{"formula": "wurtzite GaN", "sg": "P63mc", "case": "Cd on Ga's site next to Si on Ga's site, charge +1, spin 1/2, about C1 symmetry, nucleus: Ga with 4 N at 1.92 to 1.99 Å, 1.95 Å from the atom with the most spin", "xc": "r2SCAN on HSE06 geometries", "⁶⁹Ga nuclear quadrupole coupling eQV_zz/h [MHz]": -14.4, "spin-up minus spin-down electron count in the atom's Voronoi cell [electrons]": -0.004}